| compound | method | specific interfacial energy [J m-2] |
|---|---|---|
| Ni2In/Ge (111) interface | r2SCAN | -0.45 |